{"formula": "tetragonal zirconium aluminum silicide ZrAl₂Si", "sg": "No. 139", "xc": "hybrid DFT (HSE06)", "density of states within about 0.2 eV of the Fermi energy [states/eV per atom]": 0.304, "Fermi velocity averaged over the Fermi surface [10⁵ m/s]": 7.008}
{"formula": "orthorhombic V-Cr compound V₅Cr", "sg": "No. 65", "xc": "TM", "density of states within about 0.2 eV of the Fermi energy [states/eV per atom]": 1.394}
{"formula": "tetragonal Cu-Al compound CuAl₄", "sg": "No. 139", "case": "(110) surface plane, 8.0 Å thick layer", "xc": "r2SCAN+rVV10", "remark": "doubtful", "density of states within about 0.2 eV of the Fermi energy [states/eV per atom]": 0.325}
{"formula": "Mg-Au-Ga compound Mg₆AuGa", "case": "film, in (100) orientation,, thickness ≈ 7 Å, indexed as {110} in the underlying tetragonal cell, Cd substituted for the outermost Mg", "xc": "hybrid DFT (HSE06)", "density of states within about 0.2 eV of the Fermi energy [states/eV per atom]": 0.269}
{"formula": "Sc5GeTe4", "sg": "I4/m", "xc": "DFT (LDA)", "density of states within about 0.2 eV of the Fermi energy [states/eV per atom]": 0.639}
{"formula": "hexagonal lanthanum aluminum antimonide La₆AlSb₂", "sg": "No. 189", "xc": "r2SCAN+D3(BJ)", "density of states within about 0.2 eV of the Fermi energy [states/eV per atom]": 1.162}
{"formula": "orthorhombic Y-Ir-Ni compound Y₂IrNi", "sg": "No. 38", "xc": "r2SCAN+rVV10", "density of states within about 0.2 eV of the Fermi energy [states/eV per atom]": 0.602, "Fermi velocity averaged over the Fermi surface [10⁵ m/s]": 4.066}
{"formula": "Mg-Sc-Pd-Au compound Mg₃Sc₃Pd₂Au", "case": "film, in (101̄0) orientation,, thickness: approx. 12 Å, indexing: ordered cell, substitution: Cd for outermost Mg", "xc": "hybrid DFT (HSE06)", "density of states within about 0.2 eV of the Fermi energy [states/eV per atom]": 0.707}
{"formula": "La2YSc", "sg": "R3m", "case": "(11-20) surface, 5.3 Å film", "xc": "BLYP", "density of states within about 0.2 eV of the Fermi energy [states/eV per atom]": 2.042}
{"formula": "CaLaZnIn", "case": "(110) film, about 8 Å thick, with Sr for the outermost Ca", "xc": "GAM", "density of states within about 0.2 eV of the Fermi energy [states/eV per atom]": 0.743}
{"formula": "tetragonal Sc-Ir-Ni compound Sc₃Ir₂Ni", "sg": "No. 123", "case": "(101) surface plane, 6.0 Å thick layer", "xc": "DFT (r2SCAN)", "density of states within about 0.2 eV of the Fermi energy [states/eV per atom]": 0.537}
{"formula": "trigonal Ca-Au-Ag-Al compound CaAu₂AgAl₂", "sg": "No. 164", "case": "(112̄0) surface plane, 11.1 Å thick layer", "xc": "DFT (PBEsol)", "density of states within about 0.2 eV of the Fermi energy [states/eV per atom]": 0.402}
{"formula": "HgTl", "sg": "Pm-3m", "case": "(110) surface, 5.3 Å film", "xc": "optB86b-vdW", "density of states within about 0.2 eV of the Fermi energy [states/eV per atom]": 0.592}
{"formula": "rhombohedral La-Ir-Pd-Al compound LaIr₂PdAl₄", "sg": "No. 166", "case": "(101̄0) surface plane, 6.1 Å thick layer", "xc": "DFT (r2SCAN)", "density of states within about 0.2 eV of the Fermi energy [states/eV per atom]": 0.552}
{"formula": "orthorhombic Ni-Cu compound NiCu₅", "sg": "No. 38", "xc": "DFT (LDA)", "density of states within about 0.2 eV of the Fermi energy [states/eV per atom]": 0.446}
{"formula": "tetragonal uranium copper antimonide UCuSb₂", "sg": "No. 129", "case": "(101) surface plane, 7.8 Å thick layer", "xc": "PBEsol+SOC", "density of states within about 0.2 eV of the Fermi energy [states/eV per atom]": 1.777, "largest local magnetic moment (spin contribution) [μ_B]": 1.862, "largest magnitude of the atomic orbital moment μL [μ_B]": 2.876}